Simulation summary

[SevenNet-0 (machine-learned potential)] Nb2VW (P4/mmm), neutral V-on-Nb antisite, 32-atom cell, from the pure elements (remark: not the ground state): formation enthalpy = 0.13 eV
[BLYP] PbFCl-type BaFI (100) surface, slab thickness = 6.9 Å (remark: doubtful: it includes the strain energy of another functional's geometry): surface energy per unit area = 0.21 J/m2
[DFT (LDA)] tetragonal ordered TiIn0.5Ga0.5 (P4/mmm): density of electronic states g(E) within roughly 0.2 eV on either side of the Fermi level = 0.796 states/eV per atom, ⟨vF⟩ = 3.130 10⁵ m/s
[DFT (PBEsol)] PbBiO2F (P21/m), In substituting for Pb, 1 in 6: total magnetic moment per cell = 1 μ_B, largest on-site spin moment = 0.142 μ_B
[hybrid DFT (HSE06)] Rh2Ir5Pt (C222): bulk modulus B = 359 GPa
[DFT (r2SCAN)] monoclinic Al2CaO4 (P2_1/m): energy at which optical absorption first reaches 10 per micrometre = 6.423 eV, power reflection coefficient at 589 nm = 7.566 %, optical constant n at 589 nm = 1.759, k (589 nm) = 0.000, optical constant n at 193 nm = 2.161, k (193 nm) = 0.148 [measured: Al2CaO4 (P21/c): refractive index = 1.643 (at 589 nm, single value)]
[DFT (PBEsol)] rhombohedral Mo3W4 (R3m), neutral W vacancy (next to 5 Mo and 3 W), 28-atom supercell: density of electronic states g(E) within roughly 0.4 eV on either side of the Fermi level = 0.547 states/eV per atom
[hybrid DFT (HSE06)] rhombohedral YGd3O6 (R-3): theoretical largest gap near EF = 5.459 eV, theoretical highest occupied to lowest unoccupied eigenvalue gap = 5.459 eV, largest on-site spin moment = 6.921 μ_B
[DFT (LDA)] tetragonal MnBaPF (100) surface (P4/nmm), slab thickness = 3.9 Å: density of electronic states g(E) within roughly 0.2 eV on either side of the Fermi level = 0.708 states/eV per atom, degree of spin polarisation around EF = -53.44 %, largest on-site spin moment = 3.239 μ_B
[hybrid DFT (HSE06)] tetragonal Re4YSi2 (P4_2/mnm): density of electronic states g(E) within roughly 0.4 eV on either side of the Fermi level = 0.362 states/eV per atom
[r2SCAN+rVV10] SC16 GaAs, substitutional Cl on the As site, sublattice concentration 1/16 (remark: doubtful: it includes the strain energy of another functional's geometry): substitution energy = 0.31 eV
[DFT (r2SCAN)] CaTi2In2Ga2 (Imm2): aggregate shear-wave velocity VS = 2.798 km/s, Debye characteristic temperature from elastic data = 341.1 K